Calculated properties

- CdAs2 (Pna21, No. 33), temperature: 900, bands: hse06, carriers: electrons, doping: 19: perturbation theory (r2SCAN) optical dielectric constant (AMSET input) 10.6